[RPBE//rev-vdW-DF2] the reaction cyclo[C(CH2CH3)CH2CH2CH2CH]* → cyclo[C(CH2CH3)CH2CH2CHCH]* + H* on Ru(0001) (remark: the reactant is unbound in this method, so this means little): activation barrier from the adsorbed reactant = 0.38 eV
[RPBE//rev-vdW-DF2] dissociation of adsorbed CH3CHCH into adsorbed CH3CCH and an adsorbed H atom on Si-terminated PtSi(011) (axes b < a < c): activation barrier from the adsorbed reactant = 1.79 eV
[optB88-vdW//rev-vdW-DF2] bond scission of adsorbed Nb(CH3)Cl2 that gives NbCl2* and CH3* on the Si-terminated (10-12) surface of NbSi2 (remark: the same calculation in rev-vdW-DF2 missed its lab check; the surface itself rearranges): activation barrier from the adsorbed reactant = 0.72 eV
[RPBE//rev-vdW-DF2] dissociation of adsorbed IrF5 into adsorbed IrF4 and an adsorbed F atom on Si-terminated IrSi(011) (axes b < a < c): activation barrier from the adsorbed reactant = 0.13 eV
[optB88-vdW//rev-vdW-DF2] H2* → 2 H* on O-precovered Mo(110) (10.7 O/nm²), slab area 1.12 × 10⁻¹⁴ cm² per cell (remark: the same calculation in rev-vdW-DF2 missed its lab check on clean surfaces' barriers; the layer has a lower arrangement that the search missed): activation barrier from the adsorbed reactant = 0.19 eV, energy of the transition state relative to the gas-phase reactant = 0.00 eV, energy of the transition state less that on the clean surface, both relative to the gas = 0.27 eV
[rev-vdW-DF2] splitting of chemisorbed Ti(C2H5)(CH3)Cl2 into adsorbed Ti(C2H4)(CH3)Cl2 and a hydrogen adatom on Al-terminated Al3Ti(110) (remark: this method missed its lab check; further bonds break past the saddle): activation barrier from the adsorbed reactant = 1.07 eV
[r2SCAN+rVV10//rev-vdW-DF2] reaction NiCp(NO)* → Ni(Cp)* + NO* on Ni/Si-terminated NiSi(111) (remark: the same calculation in rev-vdW-DF2 missed its lab check): activation barrier from the adsorbed reactant = 0.36 eV, energy of the transition state relative to the gas-phase reactant = -2.90 eV
[RPBE//rev-vdW-DF2] formation of N(CH3)2* and SiCl* from SiClN(CH3)2* on (10-11)-oriented hexagonal MoSi2 with a terminating Si layer (remark: the surface itself rearranges): activation barrier from the adsorbed reactant = 0.35 eV
[rev-vdW-DF2] decomposition of chemisorbed or physisorbed Al(CH2CHCH2)Cl2 to surface-bound Al(CH2CHCH2)Cl and Cl on Al/Rh-terminated RhAl(110) (remark: this method missed its lab check): activation barrier from the adsorbed reactant = 0.16 eV, energy of the transition state relative to the gas-phase reactant = -2.40 eV
[optB88-vdW//rev-vdW-DF2] surface reaction N2O_ads → NO_ads + N_ads on single-crystal Ir(111) (remark: the same calculation in rev-vdW-DF2 missed its lab check): activation barrier from the adsorbed reactant = 0.37 eV, energy of the transition state relative to the gas-phase reactant = -0.22 eV
[RPBE//rev-vdW-DF2] surface reaction CHCOH_ads → CCOH_ads + H_ads on single-crystal Cu(111): activation barrier from the adsorbed reactant = 1.82 eV, energy of the transition state relative to the gas-phase reactant = 0.68 eV
[rev-vdW-DF2] decomposition of an adsorbed C6 chain to adsorbed CCCC and adsorbed C2 on the (111) surface of rhodium, chain-C6: a chain of bare carbon atoms (remark: this method missed its lab check): activation barrier from the adsorbed reactant = 1.64 eV